| crystal | case | method | remark | energy relative to the wurtzite phase [meV per formula unit] |
|---|---|---|---|---|
| rock salt GaN with Ca on 8.33% of the cation sites and Ti on 8.33% of the cation sites | stress-free, one quasi-random Ga40Ca4Ti4N48 cell | HSE06 on r2SCAN+rVV10 geometries | the same calculation in r2SCAN+rVV10 missed its lab check | 682.9 |
| planar-constrained layered hexagonal phase of GaN with 2.08% of the cations replaced by Zn and 2.08% of the anions by O | stress-free, one quasi-random Ga47ZnN47O cell | DFT (PBEsol) | not checked against measurements | 455.4 |
| layered hexagonal (held flat) GaN with Zn on 25% of the cation sites and Ti on 25% of the cation sites | stress-free, one quasi-random Ga24Zn12Ti12N48 cell | HSE06 on r2SCAN+rVV10 geometries | not checked against measurements | 236.6 |
| boron-doped Al₀.₆₇Sc₀.₃₃N, rocksalt phase, doping level 8.33% of cation sites | stress-free, one quasi-random Al28Sc16B4N48 cell | DFT (r2SCAN) | the same calculation in r2SCAN+rVV10 missed its lab check | 198.7 |
| Gd-substituted Ga₀.₇₅Sc₀.₂₅N in the zinc blende structure, with a Gd cation site fraction of 2.08% | stress-free, one quasi-random Ga35Sc12GdN48 cell | DFT (r2SCAN) | not checked against measurements | 58.1 |
| Ga-doped layered hexagonal AlN (33.3% of cation sites, layers held flat) | stress-free, one quasi-random Al32Ga16N48 cell | r2SCAN+rVV10 | not checked against measurements | 347.7 |
| Y-substituted Al₀.₆₇Sc₀.₃₃N in the zinc blende structure, with an Y cation site fraction of 2.08% | stress-free, one quasi-random Al31Sc16YN48 cell | DFT (r2SCAN) | not checked against measurements | 109.9 |
| Ga-doped layered hexagonal AlN (83.3% of cation sites, layers held flat) | stress-free, one quasi-random Ga40Al8N48 cell | HSE06 on r2SCAN+rVV10 geometries | not checked against measurements | 462.9 |